Crystal, Case, Functional, Remark, C_Q(¹⁷O) [MHz], Electric field gradient asymmetry parameter
amorphous InGaZnO4, "O atom (bonded to 1 In and 2 Ga; 3.06 Å from the defect) at an O vacancy (charge +2; the missing O was bonded to 3 In and 1 Zn; nearest metals In at 2.1 Å, Zn at 2.2 Å, In at 2.4 Å, In at 2.9 Å and Ga at 3.0 Å)", r²SCAN, such values missed their lab check; a learned potential made the glass, 5.59, 0.13